compound & case & functional & remark & result \\
\hline
amorphous In-Zn oxide (In:Zn = 2:1) & O atom (of a hydroxyl; neighbours Zn at 1.93 Å (which has 4 O), Zn at 2.19 Å (5 O), In at 2.44 Å (6 O); H at 0.986 Å; 0.99 Å from the defect) at interstitial H (charge -1; as a hydroxyl; nearest metals Zn at 2.5 Å, Zn at 2.6 Å, In at 2.7 Å, In at 2.8 Å and In at 2.9 Å) & LAK on r2SCAN geometries & such values missed their lab check; a learned potential made the glass; metals trap two of the electrons, and in HSE06 such forms are almost never as stable as charge +1; includes a lasting rearrangement of the glass & ¹⁷O quadrupolar coupling constant C_Q -4.72 MHz; quadrupolar asymmetry parameter η$_Q$ 0.69 \\
an N vacancy near the interface of Si3N4 on GaN(1-100) & 5.2 Å into the amorphous Si3N4 from interface 2, at a site bonded to 3 Si & hybrid DFT (HSE06) & one site in one model; its rebonding leaves an atom further out short of a bond; this method missed its lab check & isotropic HFCC (29Si) of the atom with the largest spin population, charge state +2 -955.5 MHz \\
inward diffusion of N at the Ru(10-11) surface & 1.5 N atoms/nm², from its most stable site on the surface to that up to 2.15 Å deep & r2SCAN+rVV10 + harmonic transition-state theory on rescaled rev-vdW-DF2 geometries and vibrations & the same calculation in rev-vdW-DF2 missed its lab check & common logarithm of the first-order rate constant (s⁻¹) at 200 °C -12.6; common logarithm of the first-order rate constant (s⁻¹) at 300 °C -8.2; common logarithm of the first-order rate constant (s⁻¹) at 400 °C -5.1 \\
dissociation of adsorbed CH$_3$CH$_2$CH$_2$ into adsorbed CH$_3$CHCH$_2$ and H on the Co/Si-terminated CoSi$_2$(110) surface & - & harmonic transition-state theory on rev-vdW-DF2 & this method missed its lab check on barriers & log10 k$_{fwd}$ (s⁻¹) at 200 °C 6.8; log10 k$_{fwd}$ (s⁻¹) at 300 °C 7.9; log10 k$_{fwd}$ (s⁻¹) at 400 °C 8.7; log10 of the site-normalized backward rate constant in s⁻¹ at unit coverages, 300 °C 6.7 \\